Compound & System & Method & Remark & Energy above the wurtzite film [meV per formula unit] \\
\hline
layered hexagonal (held flat) GaN with Lu on 33.3% of the cation sites & clamped to the wurtzite phase's (0001) plane at -1% biaxial strain, one quasi-random Ga32Lu16N48 cell & r2SCAN meta-GGA & not checked against measurements & 390.3 \\
AlN:Y (8.33 cat%), layered hexagonal structure with the layers fixed flat & lattice-matched in plane to wurtzite (0001), biaxially strained by -2%, one SQS supercell (Al$_{44}$Y$_{4}$N$_{48}$) & DFT-LDA & not checked against measurements & 540.9 \\